{"formula": "3R-niobium diselenide", "case": "free-standing 2D crystal, 2 layers", "xc": "PBE+D3(BJ)", "cleaving energy [J/m^2]": 0.6}
{"formula": "ordered InSe0.5S0.5", "sg": "R3m, #160", "case": "free-standing 2D crystal, 3 layers", "xc": "LDA", "remark": "doubtful", "EA [eV]": 5.4}
{"formula": "ordered Sn0.3Ge0.6Si0.1", "sg": "Cm, #8", "case": "neutral tin-site vacancy (site 3 of 3), 30-atom cell", "xc": "PBE", "calculated occupied-unoccupied gap [eV]": 0.000}
{"formula": "CuAu-ordered In0.5Ga0.5Sb", "xc": "PBE", "energy of mixing ΔE_mix (reference states: InSb and GaSb, both in space group F-43m) [meV per atom]": 15.19}
{"formula": "Ta3Ge2Si4", "sg": "C222", "xc": "WC", "remark": "doubtful: it includes the strain energy of another functional's geometry", "ΔEf [eV/atom]": -0.4}
{"formula": "PbFCl-type BaFCl(100) surface", "case": "8.7 Å film", "xc": "PBE", "remark": "doubtful: it includes the strain energy of another functional's geometry", "surface energy [J/m^2]": 0.4}
{"formula": "Cs4Au7Sn2", "sg": "R-3m, #166", "xc": "PBE", "N(E) within ~0.4 eV of EF [states/eV per atom]": 0.258}
{"formula": "ordered Ga0.6Al0.4Sb(11-20) surface", "sg": "R3m, #160", "case": "4.4 Å film", "xc": "PBE", "average nearest-neighbour interatomic distance [Å]": 2.645, "z_max − z_min of the slab's atomic positions [Å]": 2.806, "closest atom–atom distance [Å]": 2.642}
{"formula": "Cd4HgTe5", "sg": "I-4", "xc": "PBEsol", "a-axis length [Å]": 10.26, "c [Å]": 6.500}
{"formula": "MgZnCdO3", "sg": "Cm", "xc": "HSE06@PBE", "calculated Eg [eV]": 2.4}
{"formula": "YScInN3", "sg": "I4mm", "case": "(110) surface, 9.5 Å film", "xc": "HSE06", "calculated Eg [eV]": 1.6}
{"formula": "magnesium metasilicate", "sg": "C2/m, #12", "expt.": "MgSiO3 (perovskite (orthorhombic), Pnma): bulk modulus 246.4 GPa (298 K, adiabatic)", "xc": "MACE-MPA-0 (machine-learned potential)", "bulk modulus B0 [GPa]": 170}
{"formula": "zirconium diboride", "case": "film, in (11-20) orientation,, about 8 Å thick, with Ti for the outermost Zr", "xc": "rev-vdW-DF2", "N(E) within ~0.2 eV of EF [states/eV per atom]": 0.482}
{"formula": "4H-zinc selenide(10-10) surface", "case": "10.4 Å film", "expt.": "bulk ZnSe (sphalerite, F-43m): band gap 2.58 eV (at Γ)", "xc": "HSE06@PBE", "calculated lowest direct bandgap [eV]": 2.426}
{"formula": "Pt6TaGeSi", "sg": "P-6", "xc": "PBEsol", "N(E) within ~0.4 eV of EF [states/eV per atom]": 0.362}
{"formula": "yttrium monochloride", "case": "free-standing 2D crystal", "xc": "PBE", "E_vac − EF [eV]": 4.8}
{"formula": "ordered Mg0.5Zn0.5Te(110) surface", "sg": "Pmc2_1, #26", "case": "7.8 Å film", "xc": "PBE", "calculated lowest direct bandgap [eV]": 2.100}
{"formula": "NaLi7HfO6", "sg": "P1, #1", "xc": "PBE", "ΔEf [eV/atom]": -2.2}
{"formula": "ordered AlP0.5Sb0.5", "sg": "P3m1, #156", "xc": "HSEsol", "calculated Eg [eV]": 0.9}
{"formula": "ordered Li2S0.5Se0.5(11-20) surface", "sg": "R-3m, #166", "case": "8.3 Å film", "xc": "PBE", "EA [eV]": 2.0}
{"formula": "ordered AlP0.2As0.4Sb0.4", "sg": "P1, #1", "xc": "LDA", "calculated max. energy gap near EF [eV]": 0.926, "calculated occupied-unoccupied gap [eV]": 0.926}
{"formula": "YCo2Ge2", "sg": "I4/mmm, #139", "case": "neutral yttrium-site vacancy, 25-atom cell, from the pure elements", "xc": "PET-OMat-S (machine-learned potential)", "E_form [eV]": 3.7}
{"formula": "Li4Cl3Br", "sg": "R-3m", "xc": "PET-OMat-S (machine-learned potential)", "bulk modulus B0 [GPa]": 29}
{"formula": "BaPbTi2O6", "sg": "I4mm", "xc": "rSCAN", "remark": "doubtful", "mh* (harmonic average over directions) [m_0]": 1.157}